Q: What does r2SCAN+rVV10 give for YSbSe3 (P21/m)?
A: The average QTAIM charge of Y is 1.94 e, the average QTAIM charge of Sb is 1.03 e and the average QTAIM charge of Se is -0.99 e.

Task: estimate the r2SCAN+rVV10 result for GaAtBr (P1).
Answer: theoretical minimum direct energy gap 1.98 eV, theoretical E_gap with SO coupling 1.32 eV and theoretical minimum vertical band gap in the presence of SOC 1.32 eV

Q: What does r²SCAN give for Y(HCO2)3 (R3m)?
A: The 4d-projected electron count per Y site in the occupied bands is 1.1, the normalized first moment of the occupied Y 4d projected density of states about the VBM is -3.92 eV, the 1s-projected electron count per H site in the occupied bands is 0.8, the normalized first moment of the occupied H 1s projected density of states about the VBM is -5.62 eV, the 2p-projected electron count per C site in the occupied bands is 2.0 and the normalized first moment of the occupied C 2p projected density of states about the VBM is -5.87 eV.

Task: estimate the r2SCAN+rVV10 shifted to the HSE06 gap result for ammonium dithiocarbamate (Pca21).
Answer: refractive index n along [100] at λ = 589 nm 1.83, n_b(589 nm) 1.99 and index of refraction for c-polarized light (589 nm) 2.04

Task: estimate the r2SCAN+rVV10 result for Rb5Nb2S4Br9 (Immm).
Answer: shortest S–S distance 2.01 Å, minimum niobium–sulfur bond distance d_min 2.50 Å, minimum niobium–bromine bond distance d_min 2.68 Å and minimum rubidium–bromine bond distance d_min 3.30 Å

Q: What does r²SCAN give for KPrPdO3 (C2/m)?
A: The elastic shear modulus is 45.6 GPa, the E is 115 GPa, the Poisson coefficient is 0.26, the D_calc is 5.85 g/cc, the incompressibility K is 69.6 GPa and the universal elastic anisotropy index is 1.8.

Q: What does r²SCAN give for La3AgZn (Cmcm)?
A: The elastic stiffness C11 is 69.7 GPa, the elastic stiffness C12 is 27.0 GPa, the elastic stiffness C13 is 21.2 GPa, the elastic stiffness C22 is 46.8 GPa, the elastic stiffness C23 is 27.6 GPa and the elastic stiffness C33 is 69.0 GPa.

Q: What does r²SCAN give for Mg6Ir2Pt (P-3m1)?
A: The E_f is -0.45 eV/atom.

Task: estimate the r2SCAN shifted to the HSE06 gap result for K3In3RuO8 (R-3m).
Answer: theoretical absorption onset energy minus bandgap 0.00 eV, photon energy at which the direct absorption coefficient reaches 10 μm⁻¹ 1.91 eV, linear absorption coefficient (direct transitions, 589 nm) 2.3 per μm and ideal solar cell efficiency η (thickness L = 0.5 μm, direct absorption) 10.6 %

Task: estimate the r²SCAN result for BaSrAg5Al5 (Amm2).
Answer: Fermi-level density of states 0.35 per eV per atom

Task: estimate the r²SCAN result for Ta6W (C2/m).
Answer: elastic shear modulus 72.2 GPa, E 195 GPa, Poisson coefficient 0.35, D_calc 17 g/cc, incompressibility K 214 GPa and universal elastic anisotropy index 0.04

Q: What does r²SCAN give for SrPd2In3 (Cmcm)?
A: The minimum palladium–indium bond distance d_min is 2.69 Å and the minimum strontium–indium bond distance d_min is 3.43 Å.

Q: What does r²SCAN give for Mg2Rh4InSn (P4/mmm)?
A: The R(450 nm) is 48 %, the R(550 nm) is 55 %, the R(633 nm) is 53 % and the R(650 nm) is 53 %.

Task: estimate the r²SCAN result for gadolinium oxide (R-3c).
Answer: average spin moment per Gd atom including induced moments 7 μ_B

Q: What does r2SCAN+rVV10 give for Ba4NpS6 (R-3c)?
A: The incompressibility is 47 GPa.

Task: estimate the r2SCAN+rVV10 result for Ca4Se3S (P4/mmm).
Answer: E_above_hull 9 meV per atom, crystal binding energy relative to isolated atoms 4.87 eV/atom and D_calc 3.56 g/cc

Task: estimate the HSE result for LiYbAlCl6 (P-31c).
Answer: theoretical E_gap 3.39 eV

Task: estimate the r2SCAN+rVV10 result for RbIn2Sn2Br7 (Imm2).
Answer: theoretical minimum vertical band gap in the presence of SOC 1.46 eV

Q: What does r2SCAN+rVV10 give for YPoBr (Pmmn)?
A: The 4d-projected electron count per Y site in the occupied bands is 1.8, the 6p-projected electron count per Po site in the occupied bands is 4.5, the normalized first moment of the occupied Po 6p projected density of states about the VBM is -2.00 eV, the 4p-projected electron count per Br site in the occupied bands is 5.4 and the normalized first moment of the occupied Br 4p projected density of states about the VBM is -3.72 eV.

Task: estimate the r²SCAN result for LuNi5 (P6/mmm).
Answer: real dielectric function ε_1(633 nm) -6.2 and Im(ε) at 633 nm 21

Task: estimate the r²SCAN result for LaZn2Sn2 (Cmcm).
Answer: atomic volume 23.5 A^3/atom

Q: What does r²SCAN give for HoCo6Ge6 (P6/mmm)?
A: The maximum ρλ over the transport axes is 55.7 ×10⁻¹⁶ Ω m².

Task: estimate the r²SCAN result for Sc6Ge2PSe3 (C2/m).
Answer: real dielectric function ε_1(633 nm) 4.5 and Im(ε) at 633 nm 14

Q: What does r2SCAN+U+rVV10 give for RbLiCoI4 (P21/m)?
A: The average volume of rubidium atoms by Bader partitioning is 30.9 Å3, the average volume of lithium atoms by Bader partitioning is 4.4 Å3, the average volume of cobalt atoms by Bader partitioning is 15.1 Å3 and the average volume of iodine atoms by Bader partitioning is 52.0 Å3.